DFT results

Compound	Symmetry	Functional	Mixing enthalpy with respect to C2/m LiAsSe2 and C2/m LiPSe2 [meV per atom]
AsLi2PSe4	Cm	PBEsol	-1.592